DFT results

rVV10 run on ZrTi3Pt4Si4 (#6), neutral missing platinum atom (v_{Pt}) (site 3 of 4), 24-atom cell, from the pure elements (remark: doubtful: it includes the strain energy of another functional's geometry) finished: formation energy = 2.48 eV
r2SCAN meta-GGA run on TlCu2InCl6 (R-3), neutral He interstitial, 40-atom cell, from the pure elements finished: formation energy = 0.07 eV
r2SCAN meta-GGA run on Ta4NbMoC3 (P3m1), neutral Mo vacancy, 36-atom cell, from the pure elements finished: formation energy = 3.78 eV
r2SCAN meta-GGA run on Nb2Te3 (P21/m), neutral Te vacancy (3-fold site), 30-atom cell, Te-rich finished: formation energy = 2.83 eV
PET-OMat-S (machine-learned potential) run on Cs2NbSBr5 (#107), neutral missing cesium atom (v_{Cs}), 36-atom cell, from the pure elements finished: formation energy = 3.81 eV
DFT (PBEsol) run on Sc4Ag2ZnAl (R-3m), neutral Ag-on-Zn antisite, 32-atom cell, from the pure elements finished: formation energy = 0.05 eV
r2SCAN-L run on Mo5RuIrAl (#25), neutral iridium on the ruthenium site (Ir_{Ru}), 32-atom cell, from the pure elements (remark: doubtful: it includes the strain energy of another functional's geometry) finished: formation energy = -0.10 eV
HSE06 hybrid DFT run on RbLiWO4 (#82), neutral missing lithium atom (v_{Li}), 28-atom cell, from the pure elements (remark: doubtful: it includes the strain energy of another functional's geometry) finished: formation energy = 6.57 eV
DFT (PBEsol) run on Ti4GeSb7 (#6), neutral missing titanium atom (v_{Ti}) (site 3 of 4), 24-atom cell, from the pure elements finished: formation energy = 2.02 eV
DFT (PBEsol) run on Pd9ZnBi2 (#123), neutral zinc on the palladium site (Zn_{Pd}) (site 4 of 4), 24-atom cell, from the pure elements finished: formation energy = -0.22 eV
HSE06+D3(BJ) run on HfSn3S8 (#6), neutral missing tin atom (v_{Sn}) (site 1 of 3), 24-atom cell, from the pure elements (remark: doubtful: it includes the strain energy of another functional's geometry) finished: formation energy = 4.79 eV
BEEF-vdW run on RhPd3 (#221), neutral rhodium on the palladium site (Rh_{Pd}), 32-atom cell, Rh-rich finished: formation energy = 0.20 eV
r2SCAN+D3(BJ) run on Bi4As2S3 (#164), neutral arsenic on the sulfur site (As_{S}) (6-fold site), 36-atom cell, from the pure elements finished: formation energy = 1.69 eV
DFT (PBEsol) run on La2Pd3IrSn4 (#115), neutral missing lanthanum atom (v_{La}), 30-atom cell, from the pure elements finished: formation energy = 4.11 eV
optB88-vdW run on ScHCl (#166), neutral missing hydrogen atom (v_{H}), 24-atom cell, from the pure elements (remark: doubtful: it includes the strain energy of another functional's geometry) finished: formation energy = 1.05 eV
r2SCAN meta-GGA run on V2CGe (#160), neutral missing vanadium atom (Va_{V}) (site 1 of 2), 28-atom cell, from the pure elements finished: formation energy = 2.78 eV